Computed values

formula  case  theory  remark  result
clean Si(001) 2×1  neutral S atom on Si's site, in-plane supercell area 2.36 nm²  rev-vdW-DF2//r2SCAN+rVV10  r2SCAN+rVV10 missed its lab check; the reference's carrier lies at the surface, so it depends on that one's depth  E(top layer) − E(layer 9) -2.89 eV; segregation energy from layer 9 to layer 2, negative if favorable -1.04 eV
clean Si(001)-2×1 with +3.0% in-plane biaxial strain  neutral Sn atom on Si's site, in-plane supercell area 2.51 nm²  r2SCAN+rVV10  this method missed its lab check  E(top layer) − E(layer 9) -0.80 eV; segregation energy from layer 9 to layer 2, negative if favorable -0.26 eV; E(layer 3, between dimer rows) − E(layer 9) -0.38 eV; E(layer 3, under a dimer row) − E(layer 9) -0.04 eV; fourth-layer segregation energy between the dimer rows, referenced to the ninth layer, negative if favourable -0.26 eV; E_seg(9→4), site below a dimer row, negative = favourable 0.17 eV